With r2SCAN, we obtain for CaPPd2Si (No. 107) (ε_[100] = +1%, uniaxial) an electronic DOS in a window of about ±0.2 eV centered on the Fermi energy of 0.411 states/eV per atom, an elastic strain energy of 0.688 meV atom⁻¹ and an applied uniaxial stress (σ > 0 for tension) of 1.369 GPa.

With HSE06, we obtain for CuPt7 (No. 225) (remark: doubtful: it includes the strain energy of another functional's geometry) a formation energy per atom of -0.1 eV per atom.

Calculations on K3Li2Nb5O15 (P4/mbm) (-1.5% biaxial strain in the (110) plane) with PET-OMat-S+D3(BJ) (machine-learned potential) yield a cell volume per atom of 13 Å3/atom.

Calculations on CoGeTi (No. 189) (at p = 10 GPa) with r2SCAN yield a net magnetic moment μ of 0.2 μ_B/atom.

Calculations on O12Sn3SrTi4 (No. 38) (at p = 8 GPa) with r2SCAN yield a longest Sn bond length in the first coordination shell of 2.405 Å and a relative volume variation of -10.86 %.

With rev-vdW-DF2, we obtain for S11SeTa4 (No. 6) (-1% (010) biaxial strain) an elastic strain energy of 1.680 meV atom⁻¹ and a ⟨σ∥⟩ (tension positive) of -1.390 GPa.

Calculations on NiAgPd2Sn2 (P3m1) with r2SCAN yield a formation energy per atom of -0.3 eV per atom.

With r2SCAN+D3(BJ), we obtain for C2CaF6O6S2 (No. 148) (+1.2% (0001) biaxial strain) (remark: doubtful: the pseudopotential, basis or grid may have caused an error) a cell volume per atom of 15 Å3/atom.

With r2SCAN, we obtain for CMgMn2 (No. 160) a net magnetic moment μ of 1.2 μ_B/atom.

Calculations on Na2O6RuSc (No. 139) with r2SCAN yield a cell volume per atom of 12 Å3/atom.

Calculations on NZn (No. 216) (with the lattice vectors of CoN) with rSCAN yield an electronic DOS in a window of about ±0.2 eV centered on the Fermi energy of 0.598 states/eV per atom and an average vF of 5.539 10⁵ m/s.

With HSE06+BSE, we obtain for Sc2PAlO6 (R3) an exciton binding energy (lowest direct state) of 1.064 eV, a lowest optically allowed excitonic transition energy of 3.283 eV and a refractive index at λ = 589 nm from the Bethe–Salpeter equation of 2.075.